Simulation summary

Ti2Sn3Se10 (space group C2/m); rVV10; formation energy from the elements -0.57 eV/atom